Computed values

Q: What does TASK on r2SCAN geometries give for 3C-SiC (F-43m) with Be on 1.56% of the Si sites (7.6×10²⁰ cm⁻³) (periodic array of neutral dopants, at the undoped r2SCAN lattice, site symmetry 3m, no spin-orbit coupling) (remark: not checked against measurements; another form is close in energy, and other methods may prefer it; its carriers are neither clearly free nor bound; the valence band edge is ill-defined)?
A: The calculated lowest minority-spin in-gap impurity band centre, E − E_VBM is 0.06 eV, the calculated lower edge of the lowest minority-spin in-gap impurity band relative to the VBM is -0.05 eV, the calculated upper edge of the lowest minority-spin in-gap impurity band above the VBM is 0.17 eV, the electron filling of the lowest-energy minority-spin impurity band in the bandgap is 49 %, the beryllium share of the lowest minority-spin impurity-derived band in the band gap is 5 % and the percentage of the lowest-energy minority-spin dopant-induced gap band residing on atoms next to beryllium is 22 %.